B2GP-PLYP-D3(BJ)//ωB97X-D3(BJ) gives the gas-phase dissociation Ga(MeCp)Me2 → Ga(MeCp)Me + CH3 (remark: not checked against measurements) a 0 K bond dissociation energy of 3.11 eV.